With Boltzmann equation in PET-MAD, on a structure that the potential relaxed and DFT didn't, we obtain for sinoite (Si₂ON₂) (temperature: 300) an average lattice thermal conductivity at 300 K from the Boltzmann transport equation with a machine-learned potential of 77.01 W/mK, a largest principal value of the lattice thermal conductivity tensor at 300 K (machine learning interatomic potential, phonon BTE) of 80.92 W/mK, a lattice contribution to the thermal conductivity at 300 K, minimized over direction (Boltzmann equation, ML interatomic potential) of 69.61 W/mK, a ratio of κL along the most conductive direction to that along the least conductive at 300 K (Boltzmann transport, ML interatomic potential) of 1.16, a mean phonon thermal conductivity κph at 300 K for isotopically pure material (Boltzmann transport, machine-learned force field) of 78.17 W/mK and a phonon ⟨Γ/ω⟩ at 300 K (MLIP, BTE) of 0.38 %.
Calculations on Ta₃TiO₆ [R3̄] with r²SCAN+U, under hydrostatic pressure yield a bulk modulus K under hydrostatic loading of 171 GPa.